DFT results

When Zr vacancy (V_Zr) in amorphous Ni50Zr50 (arithmetic mean over sites) is calculated with PBEsol on r²SCAN geometries (remark: not checked against measurements; a learned potential made the glass; only 2 sites gave a value; sites were chosen for an easy hop of the host's atom), the vacancy-mediated migration barrier of an adjacent Zr atom into the empty site is 0.18 eV.